Calculated properties

Si–N bond-breaking reaction between H₂F₃⁻ and a cluster mimicking silicon nitride (Si(NHSiH₃)F₂-NHSiH₃) under aqueous conditions, 3 further explicit waters, etchant at 1 mol/L, associative path | PBE0-D3(BJ)/SMD//B3LYP-D4 (remark: this method missed its lab check; no saddle was found, so a constrained structure stands in for it) | Gibbs free energy of the fifth transition state (Si–N bond cleavage) relative to the separated reactants at 25 °C -18.3 kJ mol⁻¹
aqueous Hf-O scission with H₃PO₄ as the etching species (Hf(OH)₃-OHf(OH)₃ cluster for HfO₂), no further explicit waters, etchant at 1 mol/L, a path on which the metal first binds the new group | PBE0-D3(BJ)/SMD//B3LYP-D4 (remark: this method missed its lab check; includes the metal's uptake of water; the metal may hold too few waters; forms with a further bridge, which can be much lower, were left out) | Gibbs free energy of the fifth transition state (Hf–O bond cleavage) relative to the separated reactants at 25 °C -36.6 kJ mol⁻¹ | G(product complex) − G(separated reactants) at 25 °C -50.0 kJ mol⁻¹
hydrolysis of the Si–N bond in the silicon nitride cluster model SiF₃-NHSiH₃ by water in aqueous solution, 2 further explicit waters, in pure water, associative path | LC-ωPBE-D3(BJ)/SMD//B3LYP-D4 (remark: this method missed its lab check; no saddle was found, so a constrained structure stands in for it) | Gibbs free energy of the fifth transition state (Si–N bond cleavage) relative to the separated reactants at 25 °C -3.3 kJ mol⁻¹
aqueous cleavage of the Si-O bond of SiF3-OAl(OH)3⁻ (a cluster model of a silicate of Al) by water, 3 further explicit waters, in pure water, associative path | ωB97M-V/C-PCM//B3LYP-D4 (remark: this method missed its lab check; in ωB97M-V/SMD it lies below a neighboring minimum, so is no barrier from that side; includes the metal's uptake of water; the metal may hold too few waters; forms with a further bridge, which can be much lower, were left out) | relative Gibbs energy of TS5 (H transfer, 25 °C, separated reactants = 0) 26.6 kJ mol⁻¹